compound	space group	system	experimental value	theory	remark	result
HfPtSi (hafnium platinum silicide)	F$\bar{4}$3m	-	-	PET-MAD-S 1.6 (machine-learned potential)	-	frequency of the lowest Γ-point optical mode (negative values denote imaginary frequencies) 183.5 cm^-1
TiCu$_{7}$ intermetallic	Fm$\bar{3}$m	at the lattice parameters of TiIr$_{7}$	-	PBEsol+SOC	doubtful	largest single-site spin moment (m$_{max}$) 0.614 μB
B$_{2}$In$_{5}$NSb$_{6}$	R3m	-	-	DFT-LDA	-	electronic density of states near the Fermi level (within about 0.4 eV) 0.228 states/eV per atom
NiPt2Au9	C2/m	-1.5% biaxial strain in the (001) plane	-	HSE06 hybrid DFT	-	electronic density of states near the Fermi level (within about 0.4 eV) 0.346 states/eV per atom; strain energy E$_{s}$ 5.462 meV/atom; avg. in-plane stress (+ = tension) -3.744 GPa
ZrWTi$_{2}$ intermetallic	Fm$\bar{3}$m	-	-	DFT-LDA	-	electronic density of states near the Fermi level (within about 0.2 eV) 1.750 states/eV per atom; mean Fermi velocity ⟨v$_{F}$⟩ 3.897 10⁵ m/s
AsSbSr	P3m1	-	-	optB88-vdW	-	mean atomic volume 30.7 A^3/atom
TaMo$_{4}$ intermetallic	I4/m	-	-	HSE06 hybrid DFT	-	mean atomic volume 15.9 A^3/atom
AgCuAl$_{2}$O$_{4}$ (silver copper aluminum oxide)	P$\bar{6}$m2	-3.6% isotropic strain within the (0001) plane	-	MACE-MPA-0 (machine-learned potential)	-	strain energy E$_{s}$ 34.50 meV/atom; avg. in-plane stress (+ = tension) -15.30 GPa
Mg4SnSiO8	F-43m	-	-	DFT (PBEsol)	-	average ε$_{∞}$ 3.394; κ$_{l}$,avg (300 K) 10.28 W/m-K; lattice thermal conductivity (κ$_{xx}$ + κ$_{yy}$ + κ$_{zz}$)/3 at room temperature with one isotope per element 10.48 W/m-K; directionally averaged long-wavelength refractive index 1.842; birefringence Δn (n$_{e}$ − n$_{o}$) 0.000
Ba$_{4}$Tl$_{3}$InSb$_{4}$ (barium thallium indium antimonide)	Cm	-	-	r2SCAN+D4	doubtful: it includes the strain energy of another functional's geometry	E$_{f}$ -0.83 eV atom⁻¹
Y$_{4}$Pb$_{7}$Ge (yttrium lead germanide)	Cm	-	-	MACE-MPA-0 (machine-learned potential)	-	E$_{f}$ -0.38 eV atom⁻¹
CaPbO3	R-3	on the lattice of CaSnO3	-	r2SCAN meta-GGA	-	theoretical direct band gap 2.696 eV
RbLaSnBr$_{6}$ (rubidium lanthanum tin bromide)	P312	-	-	DFT (PBEsol)	-	bulk elastic modulus 10 GPa
ordered Sc$_{0.4}$Ga$_{0.2}$Al$_{0.4}$N	R3m	-	-	r2SCAN+D3(BJ)	-	E$_{f}$ -1.49 eV atom⁻¹
ordered Ga$_{0.375}$Al$_{0.625}$As	R3m	-	-	DFT (PBEsol)	without LO-TO splitting	highest-frequency Γ mode without LO–TO splitting 380 cm^-1
CuAl$_{2}$ intermetallic	P2/m	-	CuAl2 (CuAl2 type, I4/mcm): band gap = 0 eV (a metal, no gap)	DFT (PBEsol)	-	theoretical E$_{g}$ 0.00 eV
rutile O$_{2}$Sn	P4$_{2}$/mnm	-2.4% isotropic strain within the (100) plane	-	rigid-ion Morse (force field)	-	strain energy E$_{s}$ 14.52 meV/atom; avg. in-plane stress (+ = tension) -8.242 GPa
BeOsSi (beryllium osmium silicide)	I4mm	-	-	PET-OMat-S (machine-learned potential)	-	bulk elastic modulus 241 GPa
EuMgZnAl intermetallic	F$\bar{4}$3m	at 1.5 gigapascals	-	PBEsol+SOC	-	magnetic moment per atom 1.70 μB per atom
LiNbO3-type LiO$_{3}$Ta	-	at 15 gigapascals	LiO3Ta (R3c) at ambient pressure: smallest direct gap = 4.9 eV (298 K)	r2SCAN meta-GGA	-	theoretical direct band gap 4.748 eV
Sc$_{3}$InO (scandium indium oxide)	Pmmm	-	-	MS2	-	electronic density of states near the Fermi level (within about 0.2 eV) 0.547 states/eV per atom
Ti$_{3}$Pd intermetallic	Pm$\bar{3}$n	-	-	BEEF-vdW	doubtful: the average over energy may be far from the value at the Fermi level itself, and can even change the other way	electronic density of states near the Fermi level (within about 0.2 eV) 1.412 states/eV per atom
Pd$_{4}$Zn$_{2}$GaSn intermetallic	P4/mmm	-	-	DFT (PBEsol)	-	E$_{f}$ -0.55 eV atom⁻¹
CsNS$_{3}$	R3m	-	-	MS-B86bl	doubtful: so small a gap may close between the k-points	theoretical E$_{g}$ 0.04 eV
ordered Mg$_{0.5}$Cd$_{0.5}$SiSb$_{2}$	I$\bar{4}$	-	-	HSE06 hybrid DFT	-	density 4.682 g cm⁻³; mean nearest-neighbour distance 2.644 Å; unit-cell edge length a 6.356 Å; cell length c 11.94 Å; Sb–neighbour distance averaged over the 4 closest atoms 2.702 Å
ZrV3C4	Pmm2	-	-	r2SCAN meta-GGA	-	frequency of the lowest Γ-point optical mode (negative values denote imaginary frequencies) 123.2 cm^-1
CSi$_{5}$	I$\bar{4}$m2	at 5 gigapascals	-	DFT (PBEsol)	-	theoretical E$_{g}$ 0.00 eV
MgAl2ZrO6	P-3m1	-	-	B1WC	-	theoretical E$_{g}$ 3.17 eV
Cs4Na2Li2TeSe3	Fmm2	-	-	DFT (PBEsol)	-	bulk elastic modulus 19 GPa
ordered BiSeI$_{0.5}$Br$_{0.5}$	Pm	uniaxial strain ∥ [001]: +0.8%	-	r2SCAN+D4	-	mean atomic volume 34.3 A^3/atom
In$_{2}$O$_{3}$ (indium oxide)	C2/m	-	In2O3 (Ia-3): band gap = 2.61 eV (indirect)	DD-RSH-CAM+SOC	-	theoretical E$_{g}$ 3.60 eV
HgBiAs (mercury bismuth arsenide)	P3m1	-	-	r2SCAN meta-GGA	-	mean atomic volume 29.1 A^3/atom